Calculated properties

hydrogen-terminated silicon (100)-(2×1) with one hydrogen atom at each end of every dimer, band of the antisymmetric deformation of CH3 bonded to N (mixed with the antisymmetric deformation of CH3 bonded to C; 6 modes per cell) at the reacting site after the step Si-H* + Hf(NEtMe)4 → Si-Hf(NEtMe)3* + HNEtMe, in-plane cell area of 1.2 nm² by rev-vdW-DF2 (remark: the product may have lower forms) → harmonic wavenumber (intensity-weighted mean) 1433 cm-1
hydroxylated (101) face of α-cristobalite SiO2 with 4.9 OH nm⁻² present as single silanols, band of the bend of OH bonded to Si (mixed with the motion of the slab's own bonds; Si-O stretch of OH bonded to Si; 2 modes per cell) at the reacting site before the step O-H* + GaMe3 → O-GaMe2* + CH4, in-plane cell area of 1.6 nm² by PBEsol (remark: such values missed their lab check in r2SCAN+rVV10) → harmonic wavenumber (intensity-weighted mean) 991 cm-1